With r2SCAN, we obtain for tetragonal yttrium niobate (remark: without LO-TO splitting) a highest optical phonon frequency at Γ of 801 cm^-1. Measurements on YNbO4 (M fergusonite (monoclinic), C2/c) find a highest zone-centre phonon of 815 cm⁻¹ (powder, Raman-active modes only, Raman spectroscopy).
Calculations on Sb3Se2 (space group R-3m) (-3.6% biaxial strain in the (0001) plane) with SevenNet-l3i5 (machine-learned potential) (remark: without LO-TO splitting) yield a highest optical phonon frequency at Γ of 173 cm^-1.